crystal; space group; case; method; remark; result
SrZnC2N4; P21/m; S substitutional on N (site 2 of 3), 1 in 16; HSE06; -; energy of substitution 2.16 eV
Zn3Mo2O9; P21/m; P substitutional on O (site 5 of 7), 1 in 36; HSE06; -; "lattice parameter along the a axis 7.852 Å; lattice parameter b 7.144 Å; c-axis lattice parameter 8.514 Å; mean dopant–neighbour distance over the 2 closest atoms 2.317 Å; relative change in volume per atom 1.165 %"
Pd5Cu4(1 0 1) slab; I4/mmm; 6.7 Å film; MEAM (force field); -; E_surf 1.49 J/m^2
Ca2CoCuO4; Cmmm; -; WC; -; magnetic moment per atom 0.29 μB per atom
HfTaSn2S8; C2/m; In substitutional on Sn, 1 in 4; r2SCAN+rVV10; -; density of states within about 0.4 eV of the Fermi energy 0.314 states/eV per atom
Ti2ZnO(0 0 1) slab; Cmcm; 10.3 Å film; v2-sregTM; -; density of states within about 0.2 eV of the Fermi energy 0.673 states/eV per atom
Mn2Fe3Pt2Ni3; P4mm; (110) surface, 3.7 Å film; HSEsol; not the ground state; WF 4.43 eV
HfFe4Al8; I4/mmm; Ga substitutional on Al (12-fold site), 1 in 32; MACE-MPA-0 (machine-learned potential); -; energy of substitution 0.26 eV
Zr3C; R-3m; -; PET-MAD-S 1.6 (machine-learned potential); without LO-TO splitting; highest optical phonon frequency at Γ 498 cm^-1
ordered In0.625Ga0.375As; Pmm2; S substitutional on As (site 1 of 6), 1 in 16; r2SCAN; doubtful; energy of substitution 0.11 eV
ordered BaHf0.75Ti0.25O3; Amm2; -; LDA; -; "calculated largest eigenvalue gap in the neighborhood of the Fermi level 2.860 eV; calculated HOMO-LUMO energy gap ΔE_HL 2.860 eV"
Si2Te2I; P-1; -; HSE12; doubtful: the cells may differ in a second way, such as a distortion that only some of them made, so their differences needn't come from the stated change; calculated energy gap 2.28 eV
MgSc4PdCu2; R-3m; (11-20) surface, 11.7 Å film; PBEsol; -; E_surf 1.28 J/m^2
HfSb; P213; -; mBEEF; -; density of states within about 0.4 eV of the Fermi energy 0.381 states/eV per atom
Ta5Se2; -; nanosheet; PBEsol; -; density of states within about 0.4 eV of the Fermi energy 0.659 states/eV per atom
In3NP2(1 1 0) slab; Cmc21; 11.5 Å film; r2SCAN; -; "average distance from each atom to its closest neighbor 2.263 Å; film thickness measured between the outermost atomic centers 10.77 Å; closest atom–atom distance 2.044 Å"
MgGeAs2; I-42d; P substituting for Ge, 1 in 8; MACE-MPA-0 (machine-learned potential); -; energy of substitution 0.74 eV
LiCaGaN2; P21/c; (010) surface, 13.8 Å film; MS1; doubtful: it includes the strain energy of another functional's geometry; E_surf 1.32 J/m^2
La9In3O2; P-3m1; -; HSE06; -; density of states within about 0.4 eV of the Fermi energy 0.669 states/eV per atom
KNa2YCl6; R3; neutral vacancy on the Cl sublattice (site 1 of 2), 30-atom cell, from the pure elements; PBEsol; -; formation energy 4.52 eV
RhPoBr; C2/m; -; optB88-vdW; -; calculated energy gap 0.40 eV
FrCs3CuBr3; Amm2; -; LDA; -; calculated energy gap 2.19 eV
FrAgSnCl5F; P1; -; PET-MAD-S 1.6+D3(BJ) (machine-learned potential); doubtful: it relaxed to a cell whose proportions differ from the given one's by over 8%; "G_VRH 6.52 GPa; E_Hill 17.30 GPa; highest Gamma-point phonon wavenumber of the calculated cell 513.8 cm^-1; ΔE_mix vs. P312 FrAgSnF6 and P312 FrAgSnCl6 -33.45 meV/atom; Poisson's ratio ν_H in the Hill approximation 0.328; polycrystalline longitudinal sound velocity 2.476 km/s"
ordered YHfZn1.75Cd0.25; C2/m; far pair; PBEsol; -; "density of states within about 0.4 eV of the Fermi energy 0.729 states/eV per atom; defect pairing energy (negative when pairing is favourable) -0.011 eV"